First-principles data

Within DFT-r2SCAN, the (110) surface plane of TcTi₂O₆ in Pnnm is found to have a surface energy of 1.16 J/m2. The (001) surface plane of Fe₂TaC in I4/mmm was studied in DFT-r2SCAN, where its surface energy equals 1.83 J/m2. The (102) surface plane of IrPaY in Pnma was studied in DFT-r2SCAN, where its surface energy equals 1.38 J/m2. Within DFT-r2SCAN, the (102) surface plane of Hf₂Si (dihafnium silicide) in Pnma is found to have a surface energy of 2.08 J/m2. Within r2SCAN+rVV10, the (101) surface plane of VRhTe₂ in P2₁/m is found to have a surface energy of 0.75 J/m2. Within DFT-r2SCAN, the (100) surface plane of Al₃Co₆Fe₂Zr in Immm is found to have a surface energy of 2.30 J/m2. The (011̄8) surface plane of Al₃Ni₄Sc in R3̄m (no spin) was studied in DFT-r2SCAN, where its surface energy equals 1.59 J/m2. The (001) surface plane of CdNa₂OF₂ in I4/mmm was studied in r2SCAN+rVV10, where its surface energy equals 0.44 J/m2. The (221) surface plane of Au₇Pd₄Y in P1̄ was studied in DFT-r2SCAN, where its surface energy equals 1.07 J/m2. Within r2SCAN+rVV10, the (0001) surface plane of AgSbSe in P3̄m1 is found to have a surface energy of 0.22 J/m2. Within DFT-r2SCAN, the (001) surface plane of Ni₅SrP₃ in Cmcm (no spin) is found to have a surface energy of 1.43 J/m2. The (213̄0) surface plane of SnGaSb in P6₃mc was studied in r2SCAN+rVV10, where its surface energy equals 0.61 J/m2. The (101̄) surface plane of TiAlFeSrN₂ in P2₁/m was studied in DFT-PBEsol, where its surface energy equals 1.35 J/m2. Within DFT-r2SCAN, the (10-1) surface of Si3B10C in Cm (remark: may be polar) is found to have a surface energy of 2.54 J/m2. The (10-11) surface of Y2Mn3Ga in R-3m was studied in DFT-r2SCAN, where its surface energy equals 1.52 J/m2. The (0001) surface plane of ScY₂O₃N in R3m was studied in DFT-r2SCAN (remark: may be polar), where its surface energy equals 1.37 J/m2. In experiments on Ge (Fd-3m), the surface energy is 1.06 J/m² ({111} implied). The (101̄0) surface plane of 2H-germanium was studied in DFT-r2SCAN, where its surface energy equals 0.96 J/m2. Within r2SCAN+U+rVV10, the (100) surface plane of MgMnSiO₄ (magnesium manganese silicate) in Pnma is found to have a surface energy of 1.09 J/m2. The (112̄2) surface plane of Fe₈NbZr₂Sc in P3m1 was studied in r2SCAN+rVV10, where its surface energy equals 2.63 J/m2. Within DFT-r2SCAN, the (211̄) surface plane of TaTi₂GaO₈ in P2/c is found to have a surface energy of 1.20 J/m2. Within DFT-r2SCAN, the (011̄) surface plane of Mn₇Bi₅O₁₈ in P1̄ is found to have a surface energy of 0.43 J/m2. The (011̄5) surface plane of GaMgCl₃ in R3̄c was studied in DFT-r2SCAN, where its surface energy equals 0.20 J/m2. Within DFT-r2SCAN, the (101̄1) surface plane of CoMn₃Si₄ in R3 is found to have a surface energy of 1.81 J/m2. Within r2SCAN+rVV10, the (201̄) surface plane of NO₂Cu₂F₅ in C2/c is found to have a surface energy of 0.47 J/m2. Within DFT-r2SCAN, the (10-12) surface of YCoSi in P63/mmc is found to have a surface energy of 1.38 J/m2. The (190) surface plane of Zr₃O in Cmc2₁ was studied in DFT-PBEsol, where its surface energy equals 1.93 J/m2. Within DFT-r2SCAN, the (101̄7) surface plane of InFeO₃ in R32 (remark: may be polar) is found to have a surface energy of 1.34 J/m2. The (201) surface of ZrOS in P213 was studied in r2SCAN+rVV10, where its surface energy equals 1.30 J/m2. Within r2SCAN+U, the (310) surface of MoF3 in Pm-3m is found to have a surface energy of 0.85 J/m2. Within r2SCAN+U, the (012) surface of CaMnO3 in Pnma is found to have a surface energy of 1.62 J/m2. The (130) surface plane of CrSCl (chromium sulfide chloride) in I4₁/a was studied in r2SCAN+rVV10, where its surface energy equals 0.71 J/m2. Within DFT-r2SCAN, the (031) surface of RbAg(NO3)F in Pnn2 (remark: may be polar) is found to have a surface energy of 0.27 J/m2.